Calculated properties

## Sr2Fe6O11 [P1]
r²SCAN+U results
net spin moment: 0.00 μ_B/atom

## MnNi3H [Pm-3m]
r2SCAN meta-GGA results
net spin moment: 1.05 μ_B/atom

## TiSn2O6 [P4_2/mnm]
DFT (PBE) results
net spin moment: 0.00 μ_B/atom

## Ta10V2O7 [Amm2]
DFT (PBE) results
net spin moment: 0.00 μ_B/atom

## BaAcScHfO6 [P2_1]
r2SCAN meta-GGA results
net spin moment: 0.00 μ_B/atom

## Co2GeO4 [Fd-3m]
r²SCAN+U results
net spin moment: 0.00 μ_B/atom

## Na3BiZnS4 [R3m]
r²SCAN+rVV10 results
net spin moment: 0.00 μ_B/atom

## CeRh6Sb [Fm-3m]
r2SCAN meta-GGA results
net spin moment: 0.00 μ_B/atom

## CeMgRu2B8 [Amm2]
r2SCAN meta-GGA results
net spin moment: 0.00 μ_B/atom

## Ca2Lu2S5 [Cm]
r²SCAN+rVV10 results
net spin moment: 0.00 μ_B/atom

## luzonite Cu3AsS4
r2SCAN meta-GGA results
net spin moment: 0.00 μ_B/atom

## KNa2BN2 [I4/mmm]
r²SCANh results
net spin moment: 0.00 μ_B/atom

## YAP (yttrium orthoaluminate)
DFT (PBE) results
net spin moment: 0.00 μ_B/atom

## KBeH3 [R3m]
r2SCAN meta-GGA results
net spin moment: 0.00 μ_B/atom

## MgCdMn2O4 [Cmmm]
PBE+U results
net spin moment: 0.00 μ_B/atom

## LiReF8 [P4/nnc]
r2SCAN meta-GGA results
net spin moment: 0.00 μ_B/atom

## Ra3As2S8 [C2/c]
r²SCAN+rVV10 results
net spin moment: 0.00 μ_B/atom

## InF [P4/nmm]
r²SCAN+rVV10 results
net spin moment: 0.00 μ_B/atom

## Nb6AlSn [Pm-3]
r2SCAN meta-GGA results
net spin moment: 0.16 μ_B/atom

## MgBe2N2 [Fddd]
DFT (PBE) results
net spin moment: 0.00 μ_B/atom

## Na5NpO6 [C2/m]
DFT (PBE) results
net spin moment: 0.00 μ_B/atom

## Rb2OsAs2 [Ibam]
r2SCAN meta-GGA results
net spin moment: 0.00 μ_B/atom

## lithium hydrosulfide (LiHS) [Ama2]
r²SCAN+rVV10 results
net spin moment: 0.00 μ_B/atom

## CaMn2Bi2 [P-3m1]
r²SCAN+rVV10 results
net spin moment: 0.00 μ_B/atom

## Cs2NiCrS4 [C2]
r2SCAN meta-GGA results
net spin moment: 0.00 μ_B/atom

## YRh2 [Fd-3m]
r2SCAN meta-GGA results
net spin moment: 0.00 μ_B/atom

## RbSbS2 [C2/c]
DFT (PBE) results
net spin moment: 0.00 μ_B/atom

## Mn2FeSi [Cmcm]
r2SCAN meta-GGA results
net spin moment: 2.02 μ_B/atom

## TlHfO2F [Pnma]
r²SCAN+rVV10 results
net spin moment: 0.00 μ_B/atom

## niobium oxytrifluoride (NbOF3) [C2]
r²SCAN+rVV10 results
net spin moment: 0.00 μ_B/atom

## V6O5F2 [R-3m]
r²SCAN+U+rVV10 results
net spin moment: 0.00 μ_B/atom

## thiophosphoryl fluoride (PSF3) [R3m]
r²SCAN+D4 results
net spin moment: 0.00 μ_B/atom